Computed values

PtAsP (space group No. 198) | r2SCAN | volume per atom 16.8 Å3/atom
CsY<sub>21</sub>Ni<sub>14</sub>Si<sub>14</sub>Cl<sub>14</sub> (space group No. 147) | r2SCAN+rVV10 | computed band gap 0.00 eV
Pt<sub>2</sub>Sc<sub>2</sub>O<sub>7</sub> (space group No. 74) | TASK | computed E<sub>g</sub>,dir^TASK − E<sub>g</sub>,fund^TASK 0.31 eV
Cd<sub>2</sub>BeO<sub>3</sub> (space group No. 36) | r2SCAN | hydrogenic donor binding energy 33.9 meV | hydrogenic donor radius 19.1 angstrom | static permittivity ε<sub>s</sub> in the screened Coulomb potential of a point charge 11.1
MgTi(BO<sub>3</sub>)<sub>2</sub> (space group No. 148) | r2SCAN | volumetric mass density 3.47 g/cc | signed distance to the hull of all other phases (positive above) 13 meV/atom | cohesive energy E<sub>c</sub> 6.48 eV per atom
MgNb<sub>2</sub>CO<sub>2</sub> (space group No. 164) | r2SCAN | area-weighted mean surface energy from the Wulff construction 1.36 J/m^2 | Wulff shape flatness 1.07 | elongation of the Wulff polyhedron 1 | sphericity of the Wulff shape 0.88 | formation energy at a particle size of 5 nm -1.714 eV per atom
PN<sub>2</sub>H (phospham) (space group No. 19) | HSE06 | computed band gap 6.27 eV
NaLi5Mg2V8B18F2 (space group P3m1) | r2SCAN | sphericity of the Wulff shape 0.57
Tb<sub>15</sub>PdP<sub>14</sub>(130) (space group No. 87) | r2SCAN | surface energy 0.83 J/m^2
Ti<sub>7</sub>C<sub>5</sub>As<sub>4</sub> (space group No. 166) | r2SCAN | volume per atom 12.9 Å3/atom
Pb3HgRu4O14 (space group R-3m), (10-14) surface | r2SCAN | surface energy 1.07 J/m^2
Sr4As2Se (space group I-42d) | r2SCAN | bulk modulus B 39 GPa
CsAgZrS3 (space group Cmcm), elements: metals | r2SCAN+rVV10 | formation energy of the most stable exchange antisite pair 0.90 eV
MgNiPdIn (space group No. 216) | r2SCAN | total magnetic moment per atom 0.00 μ_B/atom
Ga<sub>4</sub>SnGeS<sub>2</sub>(100) (space group No. 82) | r2SCAN | surface energy 0.63 J/m^2
Tl<sub>4</sub>MoO<sub>5</sub> (space group No. 198) | r2SCAN | formation energy -1.34 eV per atom
Sr<sub>3</sub>Mn<sub>2</sub>O<sub>8</sub> (space group No. 166) | r2SCAN+rVV10 | formation energy -2.60 eV per atom
ZnHfTa<sub>2</sub>O<sub>8</sub> (space group No. 3) | HSE06, of the electrons alone, at long wavelengths | birefringence magnitude 0.099 | index of refraction (n) 2.086
BaPtO2 (space group Pnma) | HSE06 | computed smallest direct band-gap energy E<sub>g</sub>,dir 3.14 eV
Cs2Cu2SnSe2S2 (space group C2/c) | r2SCAN+rVV10 | formation energy -0.81 eV per atom
Sr<sub>11</sub>GdBi<sub>11</sub>Cu<sub>12</sub>MgS<sub>36</sub> (space group No. 6) | r2SCAN | volume per atom 22.4 Å3/atom
HgBe<sub>3</sub>Te<sub>4</sub> (space group No. 115) | r2SCAN+rVV10 | formation energy -0.34 eV per atom
LiBaMgGaSiN4 (space group I-4) | r2SCAN+U ΔSCF, scaled to measurement | est. first 4f-to-5d transition energy of Ce(III) in absorption 1.98 eV
La<sub>3</sub>InB(221) (space group No. 221) | r2SCAN | surface energy 0.81 J/m^2